Cl incorporated on the C sublattice (Cl<sub>C</sub>) in zinc-blende silicon carbide (+3 charge state, excluding phonon scattering by free carriers) was studied in HSE06 (partly with r²SCAN force constants) + T-matrix and Boltzmann transport (remark: the same calculation in r2SCAN missed its lab check on dopants that give free carriers; the defect's scattering is probably a little low; may not be converged in the phonon mesh; from a small supercell, whose images affect the defect strongly), where its threshold defect concentration (lowering the lattice thermal conductivity at 300 K by 10%) equals 4.7e+18 cm⁻³ and its threshold defect concentration (lowering the lattice thermal conductivity at 300 K by 50%) equals 9.3e+19 cm⁻³.